First-principles data

crystal, symmetry, functional, heat of formation [eV per atom]
MgRhGe, P4/nmm, DFT-r2SCAN, -0.57
Cs3Co2O5, C2, r2SCAN+U, -1.28
Ag1 Bi2 Na3 O6, C2, DFT-r2SCAN, -1.27
Cs2 F6 Fe1 K1, Fm-3m, DFT-HSE06, -2.89
InAlS2, C2/m, DFT-r2SCAN, -0.91
HB3O5, P21, DFT-r2SCAN, -2.27
Bi1 Br3 Xe1, Cmc21, DFT-r2SCAN, -0.58
In1 La2 Sn2, Pbam, DFT-r2SCAN, -0.76